zinc blende gallium arsenide [F-43m], migration of the Te_As–Va_As pair, path: the lowest for long-range travel, charge -2 by HSE (remark: a rival form or path lies close; the same calculation in r2SCAN missed its lab check) => ΔVm (> 0 if the migration barrier rises under compression) -9.9 Å³, minimum ∂Em/∂ε_biax over orientations, (001) plane, tensile strain positive -46 meV/%, dE_m/dε for in-plane biaxial strain, (001) plane (ε > 0 in tension, max. over orientations) 138 meV/%, lower limit over orientations of the slope of hopping barrier versus tensile strain, uniaxial loading along [110] -103 meV/%, maximum strain derivative of the migration barrier over orientations, uniaxial stress along [110] (tensile strain positive) 156 meV/%